{"compound": "Pd5S2", "space_group": "C2/c", "method": "DFT (r2SCAN)", "shear modulus [GPa]": 26, "E [GPa]": 74}
{"compound": "Ga₃Ir₄Th₂", "space_group": "Cmce, no. 64", "method": "DFT (r2SCAN)", "incompressibility [GPa]": 172}
{"compound": "CaLu₂N₄Zr", "space_group": "Cmmm, no. 65", "method": "r2SCANh", "theoretical minimum vertical gap between the valence and conduction bands [eV]": 1.10, "theoretical Eg^SOC [eV]": 0.99, "mass per unit volume [g/cc]": 8.41, "formation energy with respect to competing phases [meV per atom]": 5}
{"compound": "Pd₃ScZn₂", "space_group": "Cmmm, no. 65", "method": "RPBE", "adsorption energy of atomic carbon at the GGA-RPBE level [eV]": 3.271, "ΔE_CH₃* (RPBE) [eV]": 1.10, "relative adsorption energy Ead(C) − Ead(CH₃) at the RPBE level [eV]": 2.17}
{"compound": "CdSe₂Zn", "space_group": "P-4m2, no. 115", "method": "r2SCAN+rVV10", "E_form [eV/atom]": -0.76}
{"compound": "Al₄CoFe₃", "space_group": "P4/mmm, no. 123", "system": "nonmagnetic calculation", "method": "DFT (r2SCAN)", "theoretical bandgap [eV]": 0.00}
{"compound": "Al₂Ca₃P₄", "space_group": "C2/c, no. 15", "method": "evGW0", "theoretical bandgap [eV]": 2.47}
{"compound": "Ac₂O₅Ra₂", "space_group": "Cmce, no. 64", "method": "hybrid DFT (HSE06)", "theoretical minimum vertical gap between the valence and conduction bands [eV]": 4.49, "mass per unit volume [g/cc]": 9.48, "formation energy with respect to competing phases [meV per atom]": 48}
{"compound": "O₆Sc₃Y", "space_group": "Ia-3, no. 206", "method": "DFT (r2SCAN)", "shear modulus [GPa]": 80, "E [GPa]": 207}
{"compound": "BrKO₂S", "space_group": "Pmmn, no. 59", "method": "r2SCAN+rVV10", "mass per unit volume [g/cc]": 2.79, "formation energy with respect to competing phases [meV per atom]": 50, "cohesive energy per atom [eV/atom]": 3.70}
{"compound": "GeMnNb", "space_group": "P-62m, no. 189", "system": "(10-11) slab", "method": "DFT (r2SCAN)", "specific surface energy [J/m²]": 2.10}
{"compound": "Al₄LaMg", "space_group": "F-43m, no. 216", "system": "(211) slab", "method": "DFT (r2SCAN)", "specific surface energy [J/m²]": 0.78}